Compound  Space group  System  Functional  Remark  Result
MoZnInF6  #149  neutral hydrogen interstitial defect (H_{i}), calculated in a cell of 27 atoms  r2SCAN meta-GGA  -  calculated gap between filled and empty levels 1.794 eV
MgScPdNi  #216  neutral palladium-on-nickel antisite (PdNi), 32-atom host supercell, chemical potentials taken from the elemental phases  MACE-MPA-0 (machine-learned potential)  -  formation energy -1.0 eV
TbIrSi3  #107  gallium-for-silicon substitution (GaSi) (5-fold site), 1 of 15 replaced  r2SCAN meta-GGA  -  substitution energy 0.2 eV
Hf2Ge  #140  magnesium-for-hafnium substitution (MgHf), 1 of 16 replaced  r2SCAN meta-GGA  -  lattice constant a 6.608 Å; lattice constant c 5.290 Å; mean distance from the doped site to its 15 nearest neighbours 3.224 Å; change in volume per atom 0.272 %
AuAg2  #70  copper-for-silver substitution (CuAg) (next to 8 Ag and 4 Au), 1 of 16 replaced  r2SCAN meta-GGA  -  density of states within about 0.4 eV of the Fermi level 0.273 states/eV per atom
TaMo3  C2/m  -  optB88-vdW  -  calculated band gap 0.0 eV
VInGa3  #166  -  DFT (PBEsol)  -  density of states within about 0.4 eV of the Fermi level 0.797 states/eV per atom; spin polarisation near the Fermi level -15.77 %; largest spin moment on one atom 0.475 μB; energy of mixing from VGa4 and VIn4 in the Im-3m structure 9.349 meV/atom
Fr2TlAlF6  Fm-3m  (110) surface, 6.4 Å film  DFT (PBEsol)  -  surface energy 0.2 J/m2
TiCu2Al  #225  vanadium-for-titanium substitution, 1 of 8 replaced  MACE-MPA-0 (machine-learned potential)  -  substitution energy 1.2 eV
Ga3Se4  P-43m  neutral Se vacancy, 28-atom cell  TM  -  density of states within about 0.4 eV of the Fermi level 0.041 states/eV per atom
Hf2AlN  R-3m  -  DFT (PBEsol)  -  volume 15 Å³/atom
Au4GeBi2  P21/m  neutral Ge interstitial, 28-atom cell, from the pure elements  HSE06 hybrid DFT  doubtful: it includes the strain energy of another functional's geometry  formation energy 0.8 eV
Ca2VO4  -  (010)-cut slab, film thickness ~14 Å, plane indexed on the ordered lattice, Pb replacing the outermost Ca atoms  BEEF-vdW  -  work function 3.8 eV
Ag3Zn3Al2  #12  -  r2SCAN meta-GGA  -  density of states within about 0.4 eV of the Fermi level 0.234 states/eV per atom
TiTaSn4  #140  molybdenum-for-titanium substitution (MoTi), 1 of 4 replaced  r2SCAN meta-GGA  -  lattice constant a 6.898 Å; lattice constant c 11.28 Å; mean distance from the doped site to its 10 nearest neighbours 2.940 Å; change in volume per atom -0.864 %
TaRh2Al(110) surface  #123  t_film = 8.1 Å  HSE06 hybrid DFT  doubtful: it includes the strain energy of another functional's geometry  surface energy 2.6 J/m2